Computed values

r2SCAN meta-GGA gives Cu1 H6 O6 Ra2 (P21/c, #14) a Cu atomic magnetic moment μ(Cu) of 0.67 Bohr magnetons.